{"formula": "ordered Ba1.5Sr1.5SnO", "sg": "R-3m", "case": "1/1 superlattice", "xc": "MACE-MPA-0 (machine-learned potential)", "bulk modulus [GPa]": 45}